O vacancy with added NH near the interface of amorphous Al2O3 on amorphous InGaZn4O7, d_int = 0.1 Å (in a-Al2O3, from interface #1) | HISS (remark: one site in one model; a nearby site is lower; a lower state of another sort isn't counted; a lower structure may be missing; includes a wider rearrangement of the stack; not checked against measurements) | dissociation energy into the defect plus a free NH radical (positive if bound), charge +2 conserved 2.78 eV | energy released on binding a free NH radical with the Fermi level at the top of the amorphous InGaZn4O7 valence band 2.78 eV | energy released on attaching a gas-phase NH radical with EF midway between the VBM and CBM of amorphous InGaZn4O7 2.78 eV
O vacancy with added NH near the interface of amorphous Al2O3 on amorphous InGaZnO4, d_int = 6.4 Å (in a-InGaZnO4, from interface #1) | HISS (remark: one site in one model; the defect moves or rebonds away from this site; a lower structure may be missing; the passivant doesn't stay bonded at the defect; not checked against measurements) | dissociation energy into the defect plus a free NH radical (positive if bound), charge +2 conserved 0.71 eV
an O vacancy with added NH near the interface of amorphous SiO2 on amorphous InGaZnO4 (model 2), 1.7 Å into the amorphous SiO2 from interface 1 | HISS (remark: one site in one model; not checked against measurements) | dissociation energy into the defect plus a free NH radical (positive if bound), charge 0 conserved 7.10 eV | BE w.r.t. free NH radical (EF at amorphous InGaZnO4 CB minimum, positive = bound) 7.10 eV
O vacancy with added NH near the interface of amorphous HfO2 on amorphous In2O3, d_int = 1.3 Å (in a-In2O3, from interface #1) | HSE06 (remark: one site in one model; a nearby site is lower; a lower state of another sort isn't counted; a lower structure may be missing; the passivant doesn't stay bonded at the defect; includes a wider rearrangement of the stack; not checked against measurements) | energy released on binding a free NH radical with the Fermi level at the top of the amorphous In2O3 valence band 5.32 eV | energy released on attaching a gas-phase NH radical with EF midway between the VBM and CBM of amorphous In2O3 3.28 eV
O vacancy with added NH near the interface of Si4O5N2 on Si(001), d_int = 0.3 Å (in a-Si4O5N2, from interface #1) | r²SCAN (remark: one site in one model; not checked against measurements) | dissociation energy into the defect plus a free NH radical (positive if bound), charge 0 conserved 5.65 eV | binding energy (positive if bound) relative to a free NH radical (Fermi level at the VBM of Si) 5.65 eV | binding energy (positive if bound) relative to a free NH radical (Fermi level at mid-gap of Si) 5.65 eV | binding energy (positive if bound) relative to a free NH radical (Fermi level at the CBM of Si) 5.65 eV